DFT results

gaseous bis(cyclopentadienyl)iron (FeCp2), Fe atom (bonded to 10 C), isolated molecule by RPBE ΔSCF on r2SCAN+rVV10 geometries (remark: less sure for a transition metal in a compound) => iron 2p3/2 core-electron binding energy shift (ΔCEBE) from Fe bonded to 5 C in gaseous Fe(CO)5 -2.78 eV